compound  space group  system  theory  remark  result  experimental value
monoclinic tantala  C2/m  pressurized to 12 GPa  TM  -  threshold energy for strong absorption (10 per micrometer) 3.422 eV; spectral reflectance at 589 nm 18.17 %; 589 nm refractive index 2.486; absorption index k at 589 nm 0.000; 193 nm refractive index 2.030; absorption index k at 193 nm 1.222  Ta2O5 (phase not stated) at ambient pressure: refractive index = 2.24 (single crystal, at 514.5 nm)
triclinic C4H12Br6O4Ta2  P-1  pressurized to 1 GPa  DFT-LDA  doubtful  reciprocal of the direction-averaged inverse hole effective mass 3.889 mₑ  -
Ba2ZnCd  Imm2  -  DFT (PBEsol)  doubtful  near-Fermi-level density of states (DOS, window half-width ≈ 0.2 eV) 0.922 states/eV per atom  -
tetragonal Ru5AgCo4  P4/mmm  -  vdW-DF-C09  -  calculated band gap 0.0 eV  -